MgPt4Zn8 (I4/mmm) by DFT (r2SCAN) => Bader partial charge averaged over Mg sites 1.61 e, Bader partial charge averaged over Pt sites -1.08 e, Bader partial charge averaged over Zn sites 0.34 e